First-principles data

reaction Rh(C2H4)2(Cp)* → Rh(C2H4)2* + (Cp)* on Rh(211) precovered with 1.7 (Cp) per nm², supercell area of 1.78 nm²
functional: r²SCAN+rVV10//rev-vdW-DF2
remark: the same calculation in rev-vdW-DF2 missed its lab check on clean surfaces' barriers; the saddle has no imaginary mode on a rigid slab; the search may have missed a lower arrangement of the layer; the saddle is mainly another motion than the bond's breaking; the slab's lower magnetic state isn't used
transition-state level on the energy profile, with the gas-phase reactant as zero: -2.90 eV

the reaction (CH3)2NNH2* → CH3N(CH2)NH2* + H* on Ru(0001) precovered with 1.3 PhEt per nm², 1.59 nm² cell, PhEt: ethylbenzene
functional: RPBE//rev-vdW-DF2
remark: any barrier to entering the layer is left out
transition-state level on the energy profile, with the gas-phase reactant as zero: 1.18 eV

bond cleavage in CH3CH2OH* yielding CH3CHOH* and H* on the (111) facet of Ir after preadsorption of 1.9 C5H4Et per nm², supercell area of 1.61 nm²
functional: RPBE//rev-vdW-DF2
remark: any barrier to entering the layer is left out
transition-state level on the energy profile, with the gas-phase reactant as zero: 0.70 eV

reaction MoH2Cp2* → MoH2(cyclo[CCHCHCHCH])(Cp)* + H* on Mo(321) precovered with 1.8 (Cp) per nm², supercell area of 1.67 nm²
functional: rev-vdW-DF2
remark: this method missed its lab check on clean surfaces' barriers; any barrier to entering the layer is left out
transition-state level on the energy profile, with the gas-phase reactant as zero: -2.79 eV